{"compound": "amorphous SiO2 with 4.1 OH per nm²", "system": "surface O atom (bonded to Si, and to Si of the adsorbate; 0.4 Å below the adsorbate-free surface's top heavy atom) beside the adsorbed product of the step O-H* + SiMe2(NMe2)2 → O-SiMe2(NMe2)* + HNMe2, coverage 0.69 per nm²", "method": "r²SCAN ΔSCF on r²SCAN+rVV10 geometries", "remark": "its lab check passed, but had no case like this; one small patch, and a learned potential made the glass; the surface is metastable, as it has a lower form; the product may have lower forms", "O 1s binding energy (referenced to the vacuum level of the adsorbate-free surface, calibrated to one measured line) [eV]": 537.92, "binding energy offset of the oxygen 1s photoemission peak from the substrate's own peak [eV]": -0.29, "initial-state term of ΔE_B(O 1s) relative to the substrate line [eV]": -0.29, "ΔBE_final(O 1s) vs. substrate peak [eV]": 0.00}